Calculated properties

* B3P2As (Cm, #8): MACE-MPA-0 (machine-learned potential) (remark: without LO-TO splitting) highest optical phonon frequency at Γ 583 1/cm
* SnPbZrBa3O9 (Amm2, #38): DFT (PBEsol) computed minimum direct band gap 0.996 eV